Simulation summary

1. monoclinic Mo2SeS3 (Cm): PBE+D3(BJ) formation energy referenced to the R3m phases of MoS2 and MoSe2 1.130 meV per atom